Computed values

DFT (PBEsol) run on Sr6SnPbNF (F-43m) finished: volume = 28 Å³/atom
MS-PBEl run on ZrNiCuAl (F-43m) finished: formation energy = -0.5 eV/atom
SevenNet-l3i5 (machine-learned potential) run on Sc4Au3 (R-3m) finished: formation energy = -0.7 eV/atom
DFT (r2SCAN) run on SrYIr4 (F-43m) (remark: without LO-TO splitting) finished: highest zone-center phonon = 202 cm-1